According to r2SCAN, Al₆Fe₂NaSi₃ (P6/mmm, #191) has a magnetic moment per atom of 0.0 Bohr magnetons per atom. At the PBE0 level, LuAl(BO3)2 (R-3) shows a magnetic moment per atom of 0.0 Bohr magnetons per atom. According to r2SCAN+rVV10, Cu₂ICl (I-42d, #122) has a magnetic moment per atom of 0.0 Bohr magnetons per atom. At the r2SCAN+rVV10 level, RuZrTe (F-43m, #216) shows a magnetic moment per atom of 0.0 Bohr magnetons per atom.